Calculated properties

magnesium tin nitride (space group #33) by DFT-r2SCAN -> energy of formation -0.50 eV/atom
SnHgSe (space group #67) by r²SCAN+rVV10 -> energy of formation -0.28 eV/atom